Simulation summary

HfSiO4 (space group I41/amd), Fe on Hf's site, net spin 7 μB at charge +1 and 6 μB at charge 0, in a metastable form at charge 0
functional: HISS
remark: from an extrapolated curve; such values missed their lab check
structural relaxation energy of the q = +1 state from the atomic positions of the q = 0 state: 1.48 eV
Huang–Rhys factor for lattice relaxation after the charge-state change 0 → +1, evaluated in charge state +1: 41

the aqueous cleavage of the Ge-O bond of Ge(OH)3-OSiH3 (a cluster model of SiGe's oxide) by HF, 1 further explicit water, etchant at 1 mol/L, associative path
functional: ωB97M-V/SMD//B3LYP-D4
remark: this method missed its lab check
relative electronic energy of the pre-reactive complex (separated reactants set to zero): -29.0 kJ/mol
electronic energy of TS1 (Ge–F bond formation and 2 H transfers) relative to the separated reactants: -6.0 kJ/mol
electronic energy change from the isolated reactants to transition state 2 (2 transfers of hydrogen): -15.9 kJ/mol
electronic energy of the second reaction intermediate (adduct) measured from the reactants at infinite separation: -36.4 kJ/mol
electronic energy change from the separated reactants to transition state 3 (Ge-O bond dissociation): -28.8 kJ/mol
electronic energy change from the isolated reactants to the product complex: -32.9 kJ/mol

the gas-phase ligand exchange PtH(MeCp)(CH3)2 + BH3 → PtH2(MeCp)(CH3) + BH2CH3
functional: PBE0-D3(BJ)//ωB97X-D3(BJ)
remark: not checked against measurements; a lower saddle may exist
enthalpic barrier at 298 K from infinitely separated reactants along the singlet reaction path: 53.4 kJ/mol

γ-InSe (R3m) with Ge on 6.25% of the In sites (1.1×10²¹ cm⁻³), bulk layered crystal, periodic array of neutral dopants, site beside 3 Se and 1 In (in its layer's upper half, along z), at the undoped r2SCAN+rVV10 lattice, site symmetry 3m, no spin-orbit coupling
functional: TASK on r²SCAN+rVV10 geometries
remark: not checked against measurements; another form is close in energy, and other methods may prefer it; its carriers are neither clearly free nor bound
calculated mean height above the valence band edge of the minority-spin impurity band in the forbidden gap: 1.44 eV
calculated bottom of the in-gap minority-spin impurity band, measured from the valence band maximum: 0.79 eV
calculated top of the minority-spin in-gap impurity band relative to the VBM: 1.73 eV
occupancy of the minority-spin in-gap impurity band: 21 %
Ge contribution to the minority-spin impurity band in the band gap: 25 %
contribution from the neighbours of Ge to the impurity band in the band gap (minority spin): 51 %

HfO2 (space group Pca21), Vac_O–Ti_Hf, charge -1, spin 1/2, on the O site with 4 Hf at a mean 2.18 Å, about C1 symmetry
functional: PBEsol on HSE06 geometries
remark: the electron may be partly the host's own
spin population summed over all Hf atoms: 0.10 electrons
spin population summed over all O atoms: 0.13 electrons
spin population summed over all Ti atoms: 0.77 electrons

zinc-blende CSi, Co_Si center, 3C polytype, charge 0, spin 1/2, about Cs symmetry, nucleus: Si with 4 C at 1.88 to 1.90 Å, 3.08 Å from the atom with the most spin, mean of 2 alike, the lower in isotropic coupling's size of 2 such
functional: HSE06 hybrid DFT
remark: the isotropic part lacks core polarization
isotropic hyperfine interaction with the ²⁹Si nucleus: -9.76 MHz
anisotropic ²⁹Si hyperfine constant b (A∥ = a + 2b): -0.82 MHz

amorphous In-Ga-Zn-O (In:Ga:Zn = 1:2:1), In atom (bonded to 4 O; 2.56 Å from the defect) at interstitial H (charge +1; as a hydroxyl; nearest metals Ga at 2.4 Å, Ga at 2.5 Å, In at 2.6 Å, Ga at 2.7 Å and In at 3.0 Å)
functional: LAK on r²SCAN geometries
remark: such values missed their lab check, which had only other elements; a learned potential made the glass
indium-115 quadrupolar coupling C_Q: -282 MHz

hydroxylated (101) face of α-cristobalite SiO2 with 4.9 OH nm⁻² present as single silanols, band of the O-H stretch of weakly hydrogen-bonded OH bonded to Hf and Si (one mode per cell) at the reacting site after the step Hf-O-H* + AlMe3 → Hf-O-AlMe2* + CH4 (earlier: HfCl4 binds at O-H and loses Cl as HCl, then H2O replaces the grafted group's Cl with OH, releasing HCl (three times)), 1.6 nm² cell
functional: DFT (PBEsol)
remark: not checked against measurements; the product may have lower forms; rough, from few k-points
in-plane IR intensity per cell (x + y): 1800 km/mol